Calculated properties

With r²SCAN, we obtain for In3Zn2Ba3 [Cmcm] an average Ba Bader charge of 1.13 e, an average Zn Bader charge of -0.50 e and an average In Bader charge of -0.80 e.
With r²SCAN, we obtain for VPuO5 [C2/c] an effective hole mass along a direction tilted 3° from the c axis of 1.8 m₀, a hole effective mass at 3 degrees from the direction perpendicular to the bc plane of 7.0 m₀ and a m_h* (∥ b) of 7.6 m₀.
With r²SCAN+rVV10 shifted to the HSE06 gap, we obtain for CuBaAs [P213] a long-wavelength index of refraction of 3.50, a high-frequency relative permittivity of 12.2, a refractive index at a wavelength of 589 nm of 4.04, a direct optical absorption onset E_onset at 1 μm⁻¹ of 1.70 eV, a calculated blueshift of the absorption onset from the bandgap of 0.30 eV and a direct optical absorption onset E_onset at 10 μm⁻¹ of 1.72 eV.
Calculations on SrOs4Sb12 [Im-3] with r²SCAN yield a mean Sr Bader volume of 19.6 Å^3, a mean Os Bader volume of 22.1 Å^3 and a mean Sb Bader volume of 25.4 Å^3.
Calculations on FeAgCa2O3Se [P4/nmm] with r²SCAN yield a Fe–O nearest-neighbor distance of 1.87 Å, a Ca–O nearest-neighbor distance of 2.22 Å, a first-neighbor distance r(Ag–Ag) of 2.74 Å and an Ag–Se nearest-neighbor distance of 2.78 Å.
With r²SCAN, we obtain for RhMn2Sc3Ge3 [Amm2] a Sc 3d partial density of states at the Fermi level per eV per Sc atom of 0.47, a Mn 3d partial density of states at the Fermi level per eV per Mn atom of 0.50, a Rh 4d partial density of states at the Fermi level per eV per Rh atom of 0.40, a Ge 4s partial density of states at the Fermi level per eV per Ge atom of 0.011 and a Ge 4p partial density of states at the Fermi level per eV per Ge atom of 0.15.
With r²SCAN, we obtain for GdRbTe2O8 [C2/c] an average Rb Bader charge of 0.87 e, an average Gd Bader charge of 2.26 e, an average Te Bader charge of 3.42 e and an average O Bader charge of -1.25 e.
With r²SCAN, we obtain for Au12Cu6Mn [R-3] an average Mn Bader charge of 1.10 e, an average Cu Bader charge of 0.36 e and an average Au Bader charge of -0.27 e.
Calculations on Mg2PSe [Cmmm] with r²SCAN shifted to the HSE06 gap yield a refractive index n_a at 589 nm of 2.88, a refractive index n along [010] at λ = 589 nm of 2.82 and a c-axis refractive index at 589 nm of 2.73.
Calculations on LiFeSeO4Cl [P21/m] with r²SCAN+U shifted to the HSE06 gap yield a long-wavelength index of refraction of 1.80, a high-frequency relative permittivity of 3.23, a refractive index at a wavelength of 589 nm of 1.83, a long-wavelength Δn of 0.068, a birefringence Δn at 589 nm of 0.074 and an Abbe no. of 31.
With r²SCAN, we obtain for AlNiHo [P-62m] a wavelength of the dip in R(λ) of 690 nm and a reflectance at the dip minimum of 48 %.
With r²SCAN, we obtain for AuPdFe2 [P4/mmm] an average volume per atom of 14.3 Å³/atom.